Simulation summary

Within PET-OMat-S (machine-learned potential), ReS8TiV2 (Pm) (remark: doubtful: it includes the strain energy of another functional's geometry) is found to have a relative energy taking the Pmm2 atomic ordering with 57% unlike-species pairs as zero of -11.94 meV/atom.